Computed values

Ti₃NbB₄ (space group Pm) was studied in PBE, where its average volume per atom equals 10.9 A^3/atom. Within HSE06, an ultrathin sheet of HfMoTe₄ is found to have a theoretical band gap of 0.00 eV. Within PBEsol, a sheet of NbSn2STe4Se is found to have a nearest-neighbor distance averaged over all atoms of 2.682 angstrom, a distance between the outermost atomic planes of 4.025 angstrom, an a of 3.712 angstrom, a cell length b of 21.14 angstrom and an average distance from the Nb site to its 6 nearest neighbors of 2.702 angstrom. Within PBE+U, Rb₂NiGe₂O₆ (space group C222₁) is found to have a formation energy of -1.96 eV/atom.